DFT results

cubic LiIrAl$_{2}$ [Fm$\bar{3}$m] | r²SCAN | total magnetic moment per atom: 0.00 μB/atom
cubic Ti$_{6}$PdGaN$_{2}$ [Fm$\bar{3}$m] | r²SCAN | average volume per atom: 13.7 A^3/atom
hexagonal La$_{3}$AgSiS$_{7}$ [P6$_{3}$] | r²SCAN+rVV10 | D$_{calc}$: 4.72 g/cm^3 | formation energy ΔE$_{cp}$ relative to the most competing phases: -34 meV/atom | cohesive energy (E$_{coh}$): 5.38 eV/atom
C2H4O2N2 [P21/c] | r²SCAN+rVV10 | D$_{calc}$: 1.68 g/cm^3 | formation energy ΔE$_{cp}$ relative to the most competing phases: 459 meV/atom | cohesive energy (E$_{coh}$): 4.23 eV/atom
triclinic IrP$_{3}$O$_{9}$ [P$\bar{1}$] | HSE06 | calculated band gap: 4.24 eV
orthorhombic HfSe$_{5}$ [Cmcm], neutral Hf vacancy defect | r²SCAN+rVV10 | vacancy-induced change in total magnetic moment: 0.38 μB
orthorhombic Mn$_{2}$VO$_{5}$ [Pnma] | r²SCAN+U | site magnetic moment (max.): 4.17 μB | magnetization: 0.47 T | ferromagnetic stabilization energy relative to the lowest competing magnetic order: -6 meV per magnetic atom
TlAg23S8F8 [P1] | HSE06 | calculated minimum direct band gap: 1.60 eV
rhombohedral indium triphosphide (InP$_{3}$) [R$\bar{3}$m], (0001)-oriented surface | RPBE | E$_{ad}$ of H using RPBE: -0.04 eV | E$_{ad}$ of S using RPBE: 0.22 eV | RPBE adsorption energy difference E$_{ads}$(H) − E$_{ads}$(S): -0.26 eV
PbFCl-type calcium fluorobromide | r²SCAN | average volume per atom: 20.7 A^3/atom
trigonal indium(III) telluride (In$_{2}$Te$_{3}$) [P$\bar{3}$m1], (0001)-oriented surface | r²SCAN+rVV10 | workfunction: 5.59 eV
InO [I4/mmm] | r²SCAN | D$_{calc}$: 5.97 g/cm^3 | formation energy ΔE$_{cp}$ relative to the most competing phases: -5 meV/atom | cohesive energy (E$_{coh}$): 4.17 eV/atom
rhombohedral Y$_{5}$TeSe$_{4}$ [R$\bar{3}$m] | r²SCAN+rVV10 | total magnetic moment per atom: 0.00 μB/atom
Sc4Pd3Cu [P4/mmm], (111) surface | r²SCAN | surface energy per unit area: 1.43 J m-2
orthorhombic ZrFeSi$_{2}$ [Cmce] | r²SCAN | average volume per atom: 14.4 A^3/atom
Ag2HfBr6 [R-3] | r²SCAN+D4 | elastic shear modulus: 7 GPa | E-modulus: 19 GPa